{"compound": "reaction PhMe* → cyclo[C(CH2)CHCHCHCHCH]* + H* on Mo(110)", "method": "harmonic transition-state theory on RPBE//rev-vdW-DF2", "lg(k_fwd/s⁻¹) at 200 °C": 10.4, "lg(k_fwd/s⁻¹) at 300 °C": 10.9, "lg(k_fwd/s⁻¹) at 400 °C": 11.2, "lg(k_rev/s⁻¹) at 300 °C, site-normalised, unit coverages": 5.6, "log10 of the reaction probability per gas-surface collision at 300 °C": -0.5}
{"compound": "cyclo[C(CH₃)(NCH₃)N(CH₃)Si]_ad → SiC(CH₃)(NCH₃)₂_ad on the (101̄1) surface of Ru", "method": "harmonic transition-state theory on optB88-vdW//rev-vdW-DF2", "remark": "the same calculation in rev-vdW-DF2 missed its lab check on barriers; a pose with a barely broken bond is lower; only an estimate, as no saddle converged; further bonds break past the saddle", "lg(k_fwd/s⁻¹) at 200 °C": -8.5, "lg(k_fwd/s⁻¹) at 300 °C": -4.6, "lg(k_fwd/s⁻¹) at 400 °C": -1.9}
{"compound": "CH₃C(C)CH* → CH₃CC* + CH* on Si-terminated Mo₃Si(110)", "method": "harmonic transition-state theory on optB88-vdW//rev-vdW-DF2", "remark": "the same calculation in rev-vdW-DF2 missed its lab check on barriers", "lg(k_fwd/s⁻¹) at 200 °C": -2.6, "lg(k_fwd/s⁻¹) at 300 °C": 0.2, "lg(k_fwd/s⁻¹) at 400 °C": 2.2, "lg(k_rev/s⁻¹) at 300 °C, site-normalised, unit coverages": 8.2}
{"compound": "MoSi₂(110) surface step SiHCl₂(a) → SiHCl(a) + Cl(a) (tetragonal phase, Mo/Si-terminated)", "method": "harmonic transition-state theory on r2SCAN+rVV10//rev-vdW-DF2", "remark": "the same calculation in rev-vdW-DF2 missed its lab check on barriers", "lg(k_fwd/s⁻¹) at 200 °C": 12.3, "lg(k_fwd/s⁻¹) at 300 °C": 12.5, "lg(k_fwd/s⁻¹) at 400 °C": 12.6, "lg(k_rev/s⁻¹) at 300 °C, site-normalised, unit coverages": 7.8}
{"compound": "cyclo[CCH₂CH₂CHCHCH₂CH₂CH]* + O* → cyclo[CCH₂CH₂CHCHCHCH₂CH]* + OH* on Rh(211)", "method": "harmonic transition-state theory on RPBE//rev-vdW-DF2", "remark": "a lower path, on which other bonds change too, may exist", "log10 of the forward rate constant in s⁻¹ at 200 °C, per site at unit coverages": -5.5, "log10 of the forward rate constant in s⁻¹ at 300 °C, per site at unit coverages": -2.4, "log10 of the forward rate constant in s⁻¹ at 400 °C, per site at unit coverages": -0.2, "lg(k_rev/s⁻¹) at 300 °C, site-normalised, unit coverages": -4.9}
{"compound": "the reaction CNH2* → NH2* + C* on Si-terminated NiSi2(111)", "method": "harmonic transition-state theory on optB88-vdW//rev-vdW-DF2", "remark": "the same calculation in rev-vdW-DF2 missed its lab check on barriers", "lg(k_fwd/s⁻¹) at 200 °C": 3.7, "lg(k_fwd/s⁻¹) at 300 °C": 5.3, "lg(k_fwd/s⁻¹) at 400 °C": 6.5, "lg(k_rev/s⁻¹) at 300 °C, site-normalised, unit coverages": 2.7}
{"compound": "formation of MoOCl₂* and O* from MoO₂Cl₂* on the Mo/N-terminated β-Mo₂N(001) slab", "method": "harmonic transition-state theory on rev-vdW-DF2", "remark": "this method missed its lab check on barriers; it probably has a faster way to split", "lg(k_fwd/s⁻¹) at 200 °C": -4.2, "lg(k_fwd/s⁻¹) at 300 °C": -1.1, "lg(k_fwd/s⁻¹) at 400 °C": 1.1, "lg(k_rev/s⁻¹) at 300 °C, site-normalised, unit coverages": 7.7, "log10 of the reaction probability per gas-surface collision at 300 °C": 0.0}
{"compound": "CNH* → NH* + C* on Al-terminated γ-TiAl(110)", "method": "harmonic transition-state theory on r2SCAN+rVV10//rev-vdW-DF2", "remark": "the same calculation in rev-vdW-DF2 missed its lab check on barriers; the slab's lower magnetic state isn't used", "lg(k_fwd/s⁻¹) at 200 °C": 6.3, "lg(k_fwd/s⁻¹) at 300 °C": 7.5, "lg(k_fwd/s⁻¹) at 400 °C": 8.3, "lg(k_rev/s⁻¹) at 300 °C, site-normalised, unit coverages": -2.8}
{"compound": "reaction Co(acac)* + O* → Co* + CH3C(O)2CHC(CH3)O* on Co(0001)", "system": "acac: acetylacetonate", "method": "harmonic transition-state theory on rev-vdW-DF2", "remark": "this method missed its lab check on barriers; only an estimate, as no saddle converged", "log10 of the forward rate constant in s⁻¹ at 200 °C, per site at unit coverages": -2.4, "log10 of the forward rate constant in s⁻¹ at 300 °C, per site at unit coverages": 0.2, "log10 of the forward rate constant in s⁻¹ at 400 °C, per site at unit coverages": 2.0, "lg(k_rev/s⁻¹) at 300 °C, site-normalised, unit coverages": 9.4}
{"compound": "reaction cyclo[C(CH2CH3)CH2CH2CH2CH2]* → cyclo[C(CH2CH3)CH2CH2CH2CH]* + H* on Ni/Si-terminated NiSi(010) (axes b < a < c)", "method": "harmonic transition-state theory on RPBE//rev-vdW-DF2", "lg(k_fwd/s⁻¹) at 200 °C": 1.4, "lg(k_fwd/s⁻¹) at 300 °C": 3.4, "lg(k_fwd/s⁻¹) at 400 °C": 4.9, "lg(k_rev/s⁻¹) at 300 °C, site-normalised, unit coverages": -0.4}
{"compound": "the reaction HCOOH* + F* → HCOO* + HF* on Ir(111) precovered with 11.6 F per nm²", "system": "1.03 nm² cell", "method": "harmonic transition-state theory on optB88-vdW//rev-vdW-DF2", "remark": "the same calculation in rev-vdW-DF2 missed its lab check on clean surfaces' barriers; only an estimate, as no saddle converged; may be too fast, as any rise to the separated fragments isn't counted", "log10 of the forward rate constant in s⁻¹ at 200 °C, per site at unit coverages": 7.8, "log10 of the forward rate constant in s⁻¹ at 300 °C, per site at unit coverages": 8.8, "log10 of the forward rate constant in s⁻¹ at 400 °C, per site at unit coverages": 9.6}
{"compound": "bond cleavage in adsorbed AlH₂(N(CH₃)₃) yielding the adsorbates AlH₂ and N(CH₃)₃ on aluminum-terminated RuAl(100)", "method": "harmonic transition-state theory on rev-vdW-DF2", "remark": "this method missed its lab check on barriers; the barrier may be too low, as DFT didn't follow the whole path", "lg(k_fwd/s⁻¹) at 200 °C": 5.9, "lg(k_fwd/s⁻¹) at 300 °C": 7.2, "lg(k_fwd/s⁻¹) at 400 °C": 8.1, "lg(k_rev/s⁻¹) at 300 °C, site-normalised, unit coverages": 5.1}